DFT results

[r2SCAN+rVV10] Ca-Ge co-doped wurtzite GaN with 12.5% Ca and 12.5% Ge on the cation sites, stress-free, one quasi-random Ga36Ca6Ge6N48 cell (remark: not checked against measurements): static dielectric constant perpendicular to c at fixed strain = 10.43, ε∥(0) for E ∥ c at fixed strain = 11.17